* GaSb3Se4Te2 (space group R3m), +1.6% biaxial strain in the (0001) plane: r2SCAN+rVV10 strain energy 3.732 meV/atom, avg. in-plane stress (+ = tension) 1.361 GPa